DFT results

amorphous phase of InGaZnO4 (3 K/ps quench), O atom (bonded to 1 In, 1 Ga and 1 Zn; 2.79 Å from the defect) at an O vacancy holding one H (charge +1; as H on metal; the missing O was bonded to 1 In, 1 Ga and 2 Zn; nearest metals Ga at 1.9 Å, Zn at 2.1 Å, Zn at 2.5 Å, In at 2.6 Å and Ga at 3.5 Å)
functional: HSE06 on r2SCAN geometries
remark: such values missed their lab check; a learned potential made the glass
quadrupole coupling C_Q of ¹⁷O: 5.51 MHz